Q: What does r²SCAN give for LuAgMgTe3 (R3m)?
A: The ρ_calc is 6.43 g/cm^3, the energy relative to competing phases is 61 meV/atom and the atomisation energy per atom is 3.58 eV/atom.

Q: What does r²SCAN give for CsRb5BaSi8O20 (P1, triclinic)?
A: The ρ_calc is 3.54 g/cm^3, the energy relative to competing phases is 48 meV/atom and the atomisation energy per atom is 5.66 eV/atom.

Task: estimate the r²SCAN result for Nb6IrSi (P-4m2, tetragonal).
Answer: ρ_calc 9.60 g/cm^3, energy relative to competing phases 40 meV/atom, atomisation energy per atom 6.75 eV/atom and electronic density of states at the Fermi level N(EF) 0.79 per eV per atom

Q: What does r²SCAN give for LaBiO4 (Cmc21)?
A: The ρ_calc is 7.59 g/cm^3, the energy relative to competing phases is 47 meV/atom and the atomisation energy per atom is 5.06 eV/atom.

Q: What does HSE06 give for PrNbO4 (C2/c, monoclinic)?
A: The ρ_calc is 6.04 g/cm^3 and the energy relative to competing phases is -93 meV/atom.

Task: estimate the r2SCAN+U result for Nd2Cr3O12 (C2/c).
Answer: ρ_calc 4.55 g/cm^3 and energy relative to competing phases 13 meV/atom

Task: estimate the r²SCAN result for WRe3O (P-3m1, trigonal).
Answer: ρ_calc 17.93 g/cm^3, energy relative to competing phases 106 meV/atom, atomisation energy per atom 7.22 eV/atom and electronic density of states at the Fermi level N(EF) 0.43 per eV per atom

Q: What does r2SCAN+U give for VWO4 (Pnc2, orthorhombic)?
A: The ρ_calc is 7.64 g/cm^3 and the energy relative to competing phases is 45 meV/atom.

In the lab, Ta3Ge (Fe3P type, I-4) shows a density of 14.83 g/cm³ (X-ray density, X-ray powder diffraction).
Task: estimate the r²SCAN result for Ta3Ge (P42/n).
Answer: ρ_calc 14.81 g/cm^3, energy relative to competing phases -39 meV/atom, atomisation energy per atom 7.27 eV/atom and electronic density of states at the Fermi level N(EF) 0.47 per eV per atom

Q: What does r2SCAN+rVV10 give for (NO)(B2F7) (P1, triclinic)?
A: The ρ_calc is 2.42 g/cm^3 and the atomisation energy per atom is 4.81 eV/atom.

Task: estimate the r²SCAN result for Re3C (R-3c, rhombohedral).
Answer: ρ_calc 18.89 g/cm^3, energy relative to competing phases 250 meV/atom, atomisation energy per atom 7.37 eV/atom and electronic density of states at the Fermi level N(EF) 0.52 per eV per atom

Task: estimate the r²SCAN result for La3Ga5O12 (Ia-3d).
Answer: ρ_calc 6.26 g/cm^3, energy relative to competing phases -1 meV/atom and atomisation energy per atom 5.75 eV/atom